Simulation summary

Task: estimate the r²SCAN+SOC result for Ti2SbS (space group R3m).
Answer: DOS near EF (about ±0.4 eV) 0.676 states/eV per atom

Q: What does PBEsol give for neutral V(C) (site 2 of 6) in Cr3WMo2C6 (space group No. 156) (48-atom cell)?
A: The DOS near EF (about ±0.4 eV) is 0.327 states/eV per atom.

Q: What does v2-sregTM give for Bi substituting for Al in NiAs-type AlAs (space group P63/mmc) (4.17% Bi)?
A: The DOS near EF (about ±0.4 eV) is 0.205 states/eV per atom.

Q: What does HSEsol give for Co substituting for Ru in RuB (space group P-6m2) (1 in 18)?
A: The DOS near EF (about ±0.4 eV) is 0.225 states/eV per atom.

Task: estimate the optPBE-vdW result for Ta4Pt4SiGe3 (space group No. 6).
Answer: DOS near EF (about ±0.4 eV) 0.499 states/eV per atom

Q: What does PBEsol give for Cr(Bi) in Y2BiO2 (space group No. 139) (1 in 5)?
A: The DOS near EF (about ±0.4 eV) is 0.139 states/eV per atom, the spin polarisation of the electronic states near the Fermi level is 31.91 %, the total magnetic moment per cell is 4.145 μ_B and the maximum local spin moment is 4.394 μ_B.

Task: estimate the PBEsol result for Sn(As) (5-fold site) in La2Pd4As3Te (space group No. 21) (1 in 9).
Answer: DOS near EF (about ±0.4 eV) 0.451 states/eV per atom

Task: estimate the HSE06 result for Cd(Ti) in δ′-Ti2N (1 in 20).
Answer: DOS near EF (about ±0.4 eV) 0.330 states/eV per atom